## monoclinic Ba4P2IBr (#10)
r2SCAN results
I-site bond length averaged over the 6 nearest neighbours: 3.645 Å